Calculated properties

Ge4PdPt6Ru [Pm]
functional: SevenNet-0 (machine-learned potential)
remark: without LO-TO splitting
top zone-centre optical mode: 219 cm-1

Fe4Co2PtNi3 [Amm2]
functional: PET-OMat-S (machine-learned potential)
remark: without LO-TO splitting
top zone-centre optical mode: 274 cm-1

Ir2MnSn [Fm-3m]
functional: DFT-PBEsol
remark: without LO-TO splitting
top zone-centre optical mode: 212 cm-1

NaSbTe2 [R3m]
functional: PET-OMat-S (machine-learned potential)
remark: without LO-TO splitting
top zone-centre optical mode: 163 cm-1

CdHgSTe [P3m1], biaxially strained by +0.5% in the (11-20) plane
functional: Stillinger-Weber (force field)
remark: without LO-TO splitting
top zone-centre optical mode: 347 cm-1

AgCoSn6 [R-3]
functional: SevenNet-0 (machine-learned potential)
remark: without LO-TO splitting
top zone-centre optical mode: 202 cm-1

CdMgSeTe [R3m]
functional: DFT (r2SCAN)
remark: without LO-TO splitting
top zone-centre optical mode: 241 cm-1

Bi2LiNaS4 [P2/m]
functional: DFT-PBEsol
remark: without LO-TO splitting
top zone-centre optical mode: 263 cm-1

Ag2Al2S5Zn [Cm]
functional: PET-MAD-S 1.6 (machine-learned potential)
remark: without LO-TO splitting
top zone-centre optical mode: 475 cm-1

GaRu3 [Fm-3m]
functional: BEEF-vdW
remark: without LO-TO splitting
top zone-centre optical mode: 201 cm-1

C12H14N4O6Hg [P-1]
functional: rVV10
remark: without LO-TO splitting
top zone-centre optical mode: 3372 cm-1

AuF6Rb [R-3]
functional: SevenNet-0 (machine-learned potential)
remark: without LO-TO splitting
top zone-centre optical mode: 549 cm-1